With r2SCAN+rVV10, we obtain for a neutral missing nickel atom (next to 4 Ga and 8 Ni) in Ga2Ni5Pt (I4/mmm, tetragonal) (32 atoms/cell) a DOS near E_F (about ±0.4 eV) of 0.686 states/eV per atom, a spin polarisation of the electronic states near the Fermi level of -50.02 %, a net magnetic moment of the simulation cell (spin only) of 7.446 μB and a highest spin moment of any atom of 0.570 μB.
With HSE06, we obtain for a neutral missing nitrogen atom in AlTi4SiN2 (P-6m2, hexagonal) (32 atoms/cell) a DOS near E_F (about ±0.4 eV) of 0.383 states/eV per atom.
With r2SCAN, we obtain for neutral gallium on the indium site (next to 1 N) in Ga3In3N4As2 (Cm, monoclinic) (36 atoms/cell) a DOS near E_F (about ±0.4 eV) of 0.063 states/eV per atom.
With HSE06, we obtain for Zn3Au2Nb (P4/mmm, tetragonal) a DOS near E_F (about ±0.4 eV) of 0.335 states/eV per atom.
Calculations on Al4NiCo15Sc4 (R3m, rhombohedral) with HSE06 yield a DOS near E_F (about ±0.4 eV) of 0.331 states/eV per atom, a spin polarisation of the electronic states near the Fermi level of -1.84 % and a highest spin moment of any atom of 1.990 μB.
With r2SCAN+rVV10, we obtain for a neutral missing chromium atom in Cr2ZnTe4 (Fd-3m, cubic) (28 atoms/cell) a DOS near E_F (about ±0.4 eV) of 0.315 states/eV per atom, a spin polarisation of the electronic states near the Fermi level of 30.95 %, a net magnetic moment of the simulation cell (spin only) of 18.89 μB and a highest spin moment of any atom of 3.292 μB.
Calculations on Pt2Sc2Ba (I4/mmm, tetragonal) with optB86b-vdW yield a DOS near E_F (about ±0.4 eV) of 0.836 states/eV per atom.
With HSE06, we obtain for a hydrogen atom occupying a nitrogen lattice site in θ-tantalum mononitride (12.5% H doping) a DOS near E_F (about ±0.4 eV) of 0.261 states/eV per atom.
Calculations on Li substituting for Au in LaAuCuGa2 (Cmme) (1 in 6) with r2SCAN yield a DOS near E_F (about ±0.4 eV) of 0.525 states/eV per atom.
Calculations on a strontium atom occupying a tungsten lattice site in tungsten diphosphide (WP2) (C2/m, monoclinic) (substituted fraction x = 1/12) with HSE06 yield a DOS near E_F (about ±0.4 eV) of 0.218 states/eV per atom.
Calculations on TiZr3O (Pm-3m, cubic) with SG4 yield a DOS near E_F (about ±0.4 eV) of 0.918 states/eV per atom.
With HSE06, we obtain for a neutral missing titanium atom (site 2 of 2) in CrTi3C4 (R-3m, rhombohedral) (32 atoms/cell) a DOS near E_F (about ±0.4 eV) of 0.220 states/eV per atom, a spin polarisation of the electronic states near the Fermi level of 18.74 %, a net magnetic moment of the simulation cell (spin only) of 5.772 μB and a highest spin moment of any atom of 2.127 μB.
Calculations on AlPd2Nb (P4/mmm, tetragonal) with HSE12s (remark: doubtful: the average over energy may be far from the value at the Fermi level itself, and can even change the other way) yield a DOS near E_F (about ±0.4 eV) of 0.494 states/eV per atom.
With HISS, we obtain for BiInTi6 (Amm2, orthorhombic) a DOS near E_F (about ±0.4 eV) of 0.820 states/eV per atom.
Calculations on RhHfSi (Pnma, orthorhombic) with PBEsol yield a DOS near E_F (about ±0.4 eV) of 0.609 states/eV per atom.
Calculations on a neutral missing titanium atom (site 5 of 5) in NbTi5CN5 (P3m1, trigonal) (48 atoms/cell) with GAM yield a DOS near E_F (about ±0.4 eV) of 0.369 states/eV per atom.
With PBEsol, we obtain for Fe substituting for Al in Ca3AlO (Pm-3m) (12.5% Fe) (remark: doubtful: the run may have ended in a false, metastable or unconverged electronic or spin state) a DOS near E_F (about ±0.4 eV) of 0.632 states/eV per atom, a spin polarisation of the electronic states near the Fermi level of -20.67 %, a net magnetic moment of the simulation cell (spin only) of 1.307 μB and a highest spin moment of any atom of 2.559 μB.
With HSE06, we obtain for a neutral H interstitial in Ti3TaAl4 (C2/m) (32-atom cell) a DOS near E_F (about ±0.4 eV) of 0.474 states/eV per atom.
With LDA, we obtain for neutral copper on the indium site in In2Cu9Sc (C2/m, monoclinic) (36 atoms/cell) a DOS near E_F (about ±0.4 eV) of 0.470 states/eV per atom.
Calculations on neutral ruthenium on the aluminum site (next to 6 Al and 8 Ru) in Al4PdRu3 (Pmmm, orthorhombic) (32 atoms/cell) with r2SCAN+D3(BJ) yield a DOS near E_F (about ±0.4 eV) of 0.491 states/eV per atom.
Calculations on Pd2Nb (Immm, orthorhombic) with r2SCAN yield a DOS near E_F (about ±0.4 eV) of 0.609 states/eV per atom.
Calculations on a silver atom occupying a rhodium lattice site (site 2 of 3) in NiRh4Sr2Sb3 (C222, orthorhombic) (substituted fraction x = 1/12) with r2SCAN+rVV10 yield a DOS near E_F (about ±0.4 eV) of 0.708 states/eV per atom, a spin polarisation of the electronic states near the Fermi level of -13.48 %, a net magnetic moment of the simulation cell (spin only) of 3.49 μB and a highest spin moment of any atom of 0.872 μB.
With v2-sregTM, we obtain for Sn2TiZrS4Se4 (P-1, triclinic) a DOS near E_F (about ±0.4 eV) of 0.253 states/eV per atom.
Calculations on IrBa6O2 (C2/m, monoclinic) with HSE06 yield a DOS near E_F (about ±0.4 eV) of 0.548 states/eV per atom.